First-principles data

Within DFT (r2SCAN), a substitutional calcium impurity at the silicon site in 3C-SiC is found to have a Bader charge on Ca for defect charge state q = +1 of 1.37 e, a Bader charge on Ca for defect charge state q = 0 of 1.34 e, a Bader charge on Ca for defect charge state q = -1 of 1.32 e and a Bader charge on Ca for defect charge state q = -2 of 1.32 e.
A substitutional calcium impurity at the indium site in InAl$_{7}$N$_{8}$ (indium aluminum nitride) (Cm) (an ordered alloy) was studied in DFT (r2SCAN), where its Bader charge on Ca for defect charge state q = -1 equals 1.40 e.